Computed values

compound, space group, case, method, remark, result
SnGe, P3m1, "(11-20) surface, 8.6 Å film, hydrogen-capped", DFT-PBEsol, -, E_vac − E_CBM 3.94 eV
(112̄0) R8 Ge surface, -, 7.5-Å-thick slab passivated with hydrogen, DFT (LDA), doubtful: it includes the strain energy of another functional's geometry, surface energy γ relative to the bulk crystal and gas-phase H₂ 0.149 J/m2